At the B3LYP-D4/C-PCM level, the second transition state in the aqueous oxidation of the Si-Si bond of Si(OH)3-SiH3 (a cluster model of silicon) by H2O2 with HCl (3 further explicit waters, etchant at 1 mol/L, its parts already together, multistep oxidation; at this point: H transfer) shows a Si-Si distance (bond to the leaving group) of 2.349 Å and a magnitude of the imaginary frequency of 172 cm-1.
At the B3LYP-D4/C-PCM level, the first transition state in the aqueous cleavage of the Si-Si bond of Si(SiH3)2(OH)-SiH3 (a cluster model of silicon) by water (helped by NH3) (3 further explicit waters, etchant at 1 mol/L, associative path; at this point: Si-O forms and H transfer) shows a Si-Si distance (bond to the leaving group) of 2.505 Å, a magnitude of the imaginary frequency of 525 cm-1, a Si-O distance (forming bond) of 1.923 Å and an angle between the forming bond and the bond to the leaving group of 177 degrees.
At the B3LYP-D4/C-PCM level, the second transition state in the aqueous oxidation of the Si-Si bond of SiF-Si across the dimer of a nine-atom cage cut from Si(100) and capped with H (a cluster model of silicon) by H2O2 (3 further explicit waters, etchant at 1 mol/L, multistep oxidation; at this point: Si-O forms, Si-Si breaks, O-O breaks and 2 H transfers) shows a Si-Si distance (bond to the leaving group) of 2.593 Å and a magnitude of the imaginary frequency of 387 cm-1.
At the B3LYP-D4/C-PCM level, the second intermediate in the aqueous cleavage of the Si-Si bond of SiF3-SiH3 (a cluster model of silicon) by F⁻ (3 further explicit waters, etchant at 1 mol/L, associative path; at this point: adduct) shows a Si-Si distance (bond to the leaving group) of 2.376 Å, a Si-O distance (new bond) of 1.958 Å and an angle between the new bond and the bond to the leaving group of 179 degrees.
At the B3LYP-D4/C-PCM level, the intermediate in the aqueous oxidation of the Si-Si bond of SiH2(OH)-SiH3 (a cluster model of silicon) by peracetic acid (3 further explicit waters, etchant at 1 mol/L, multistep oxidation; at this point: adduct) shows a Si-Si distance (bond to the leaving group) of 2.376 Å.
At the ωB97X-D3(BJ) level, the transition state of the gas-phase reaction Ru(C2H5)Cp(CO) + Si(OH)3(Si(OH)3) → Ru(Si(OH)3)2(C2H5)Cp(CO) (singlet path; second reactant: a molecular model of an oxygen vacancy, which is an Si-Si bond; surface modeled: silica) shows a Si-Si distance (breaking bond) of 2.37 Å, a Si-Si Mayer bond order (breaking bond) of 0.78, a Ru-Si distance (shorter forming bond) of 2.88 Å, a Ru-Si Mayer bond order (shorter forming bond) of 0.28, a Ru-Si distance (longer forming bond) of 2.97 Å and a Ru-Si Mayer bond order (longer forming bond) of 0.18.
At the B3LYP-D4/C-PCM level, aqueous Si(OH)-Si at a corner of a ten-atom cage cut from silicon and capped with H, as on a (111) face (before any attack on the bond shown by the dash) shows a Si-Si distance (bond to the leaving group) of 2.346 Å.
At the B3LYP-D4/C-PCM level, the second transition state in the aqueous cleavage of the Si-Si bond of Si(OSiH3)3-SiH3 (a cluster model of silicon under its native oxide) by F⁻ (3 further explicit waters, etchant at 1 mol/L, associative path; at this point: Si-Si breaks) shows a Si-Si distance (bond to the leaving group) of 3.167 Å and a magnitude of the imaginary frequency of 113 cm-1.
According to B3LYP-D4/C-PCM, the first transition state in the aqueous cleavage of the Si-Si bond of SiH(SiH3)2-SiH3 (a cluster model of silicon) by water (helped by H3PO4) (3 further explicit waters, etchant at 1 mol/L, associative path; at this point: Si-O forms and 2 H transfers) has a Si-Si distance (bond to the leaving group) of 2.519 Å, a magnitude of the imaginary frequency of 603 cm-1, a Si-O distance (forming bond) of 1.938 Å and an angle between the forming bond and the bond to the leaving group of 171 degrees.
At the B3LYP-D4/C-PCM level, the first transition state in the aqueous cleavage of the Si-Si bond of SiH(SiH3)(OH)-SiH3 (a cluster model of silicon) by water (helped by H3PO4) (3 further explicit waters, etchant at 1 mol/L, associative path; at this point: Si-O forms and H transfer) shows a Si-Si distance (bond to the leaving group) of 2.358 Å, a magnitude of the imaginary frequency of 126 cm-1, a Si-O distance (forming bond) of 1.991 Å and an angle between the forming bond and the bond to the leaving group of 89 degrees.
According to B3LYP-D4/C-PCM, the first transition state in the aqueous cleavage of the Si-Si bond of Si(SiH3)(NH2)(OH)-SiH3 (a cluster model of silicon with nitrogen) by water (3 further explicit waters, in pure water, associative path; at this point: Si-O forms and 2 H transfers) has a Si-Si distance (bond to the leaving group) of 2.345 Å, a magnitude of the imaginary frequency of 236 cm-1, a Si-O distance (forming bond) of 2.235 Å and an angle between the forming bond and the bond to the leaving group of 81 degrees.
According to B3LYP-D4/C-PCM, the second intermediate in the aqueous cleavage of the Si-Si bond of Si(SiH3)(OH)2-SiH3 (a cluster model of silicon) by NH2O⁻ (3 further explicit waters, etchant at 1 mol/L, associative path; at this point: with the bond broken and a new group on the center) has a Si-Si distance (bond to the leaving group) of 5.708 Å.